Calculated properties

With MACE-MPA-0 (machine-learned potential), we obtain for Co3Ta2V (P63/mmc, hexagonal) (remark: without LO-TO splitting) an ω_max(Γ) of 281 cm^-1.
Calculations on O8STeZn2 (P-4m2, tetragonal) with SevenNet-l3i5 (machine-learned potential) yield a formation energy per atom of -1.10 eV/atom.